Simulation summary

DFT-r2SCAN run on Ba3SnO (space group P63/mmc) finished: rigidity modulus = 26 GPa, Young's modulus = 62 GPa
r2SCAN+rVV10 run on Sb₂SeS₂ (space group Pnma, no. 62) finished: rigidity modulus = 15 GPa, Young's modulus = 37 GPa
r2SCAN+rVV10 run on Mg2CuAgSb2 (space group I-4c2) finished: rigidity modulus = 30.7 GPa, Young's modulus = 80.2 GPa
DFT-r2SCAN run on Sc₂TiB₅ (space group Cmcm, no. 63) finished: rigidity modulus = 203 GPa, Young's modulus = 456 GPa
r2SCAN+rVV10 run on GaSi₂Se (space group P-3m1, no. 164) finished: rigidity modulus = 29 GPa, Young's modulus = 73 GPa
DFT-r2SCAN run on β-zinc molybdenum oxide finished: rigidity modulus = 38 GPa, Young's modulus = 104 GPa
r2SCAN+U run on Mg₂FeGaAl₂O₈ (space group Imm2, no. 44) finished: rigidity modulus = 105 GPa, Young's modulus = 268 GPa
DFT-r2SCAN run on Y₂Mn₃Fe (space group R-3m, no. 166) finished: rigidity modulus = 35 GPa, Young's modulus = 89 GPa
DFT-r2SCAN run on Zn₂PdPt₂O₈ (space group C2/m, no. 12) finished: rigidity modulus = 51 GPa, Young's modulus = 136 GPa
DFT-r2SCAN run on Y₁₀AuP₅S₄ (space group P4/mmm, no. 123) finished: rigidity modulus = 55 GPa, Young's modulus = 137 GPa
DFT-r2SCAN run on Li4CoH4 (space group I4/m) finished: rigidity modulus = 36 GPa, Young's modulus = 85 GPa
DFT-r2SCAN run on Sr₃C₆F₅ (space group P-6m2, no. 187) finished: rigidity modulus = 56 GPa, Young's modulus = 145 GPa
DFT-r2SCAN run on Cs₃CuSiTe₄ (space group Cm, no. 8) finished: rigidity modulus = 6 GPa, Young's modulus = 16 GPa
DFT-r2SCAN run on Co₆Ni₉Ga (space group R-3m, no. 166) finished: rigidity modulus = 80 GPa, Young's modulus = 213 GPa
r2SCAN+D4 run on Al4V2O11 (space group P321) finished: rigidity modulus = 53 GPa, Young's modulus = 128 GPa
DFT-r2SCAN run on Sc₄SeS₃ (space group Cmmm, no. 65) finished: rigidity modulus = 56 GPa, Young's modulus = 141 GPa
r2SCAN+rVV10 run on K2HfReO6 (space group P-6m2) finished: rigidity modulus = 43 GPa, Young's modulus = 114 GPa
DFT-r2SCAN run on CaNi₂O₄ (space group P2₁/m, no. 11) finished: rigidity modulus = 67 GPa, Young's modulus = 175 GPa
DFT-r2SCAN run on LaTe₃ (lanthanum tritelluride) (space group Cmcm, no. 63) finished: rigidity modulus = 19 GPa, Young's modulus = 48 GPa
r2SCAN+rVV10 run on CsK2As (space group Fm-3m) finished: rigidity modulus = 11 GPa, Young's modulus = 27 GPa
DFT-r2SCAN run on BaGa12O19 (space group P63mc) finished: rigidity modulus = 87 GPa, Young's modulus = 226 GPa
r2SCAN+rVV10 run on NbOF (space group P6₃mc, no. 186) finished: rigidity modulus = 54 GPa, Young's modulus = 135 GPa
DFT-r2SCAN run on TiCoB (space group P-62m, no. 189) finished: rigidity modulus = 180 GPa, Young's modulus = 435 GPa
r2SCAN+U run on MgFeTi₄O₁₀ (space group Amm2, no. 38) finished: rigidity modulus = 72 GPa, Young's modulus = 191 GPa
DFT-r2SCAN run on Ba3Sr2Co2N4 (space group P21/c) finished: rigidity modulus = 21 GPa, Young's modulus = 55 GPa
DFT-r2SCAN run on Ag₂ZnSnS₄ (AZTS) (space group I-4, no. 82) finished: rigidity modulus = 17 GPa, Young's modulus = 47 GPa
r2SCAN+rVV10 run on LaMn₂ThTe₈ (space group P4mm, no. 99) finished: rigidity modulus = 15 GPa, Young's modulus = 38 GPa
DFT-r2SCAN run on TlCdSbS₃ (space group Pmn2₁, no. 31) finished: rigidity modulus = 8 GPa, Young's modulus = 22 GPa
r2SCAN+U run on Lu4HfMo3O14 (space group R-3) finished: rigidity modulus = 94 GPa, Young's modulus = 244 GPa
DFT-r2SCAN run on NbWSi₄ (space group P4/mmm, no. 123) finished: rigidity modulus = 177 GPa, Young's modulus = 414 GPa
DFT-r2SCAN run on Na₂ZnSiO₄ (sodium zinc orthosilicate) (space group C222₁, no. 20) finished: rigidity modulus = 26.7 GPa, Young's modulus = 72 GPa
DFT-r2SCAN run on vysotskite (palladium monosulfide) (space group P4₂/m, no. 84) finished: rigidity modulus = 36 GPa, Young's modulus = 98 GPa